rhombohedral LiRhSe2 (R-3m, #166) | rSCAN | absorption edge at α = 10 μm⁻¹ 1.295 eV | reflectivity at 589 nm 43.14 % | 589 nm refractive index 3.742 | extinction coefficient κ (λ = 589 nm) 1.959 | 193 nm refractive index 2.135 | extinction coefficient κ (λ = 193 nm) 1.793